DFT results

| Crystal | Space group | System | Theory | Remark | Result |
|---|---|---|---|---|---|
| molybdenum tungsten oxide MoWO₆ | P4mm | -3.6% strain along the [110] axis, no transverse cell relaxation | DFT-PBE | doubtful: the cells may differ in a second way, such as a distortion that only some of them made, so their differences needn't come from the stated change | ⟨dNN⟩ 1.801 Å; first-shell O bond distance (max.) 1.931 Å |
| ZrSi3O8 | Cm | - | DFT-PBE | - | calculated density 3.943 g cm⁻³; ⟨dNN⟩ 1.744 Å; unit-cell edge length a 11.63 Å; lattice parameter b 3.620 Å; unit-cell parameter c 6.298 Å; lattice angle β of the conventional cell 105.3 degrees |
| GeSc₄Te₇ | P-3m1 | - | rev-vdW-DF2 | - | volume 29.2 A^3/atom |
| MoIrSe4 | P2/m | - | rVV10 | - | net spin moment 0.23 μB per atom |
| scandium aluminum nitride Sc₂AlN₃ | Imm2 | in the In₂AlN₃ lattice | LAK | - | hole effective mass (harmonic mean over directions) 2.198 mₑ |
| Sn₅C₃Ge₂ | Imm2 | - | PET-OMat-S (machine-learned potential) | - | VRH shear modulus G 42.81 GPa; Young's modulus E in the Hill approximation 108.0 GPa; Poisson's ratio νH in the Hill approximation 0.261; HV (empirical estimate) 6.464 GPa; longitudinal sound speed in the polycrystalline material 4.638 km/s; polycrystalline transverse sound velocity 2.638 km/s |
| intermetallic TaMo₃ | I4/mmm | - | DFT-PBE | - | unit-cell edge length a 4.517 Å; unit-cell parameter c 6.393 Å; calculated density 11.94 g cm⁻³; ⟨dNN⟩ 2.767 Å |
| lithium bismuth niobium oxide Li₂BiNbO₆ | R3 | +1% [0001] uniaxial strain | DFT-PBEsol | - | calculated electronic band gap 1.47 eV |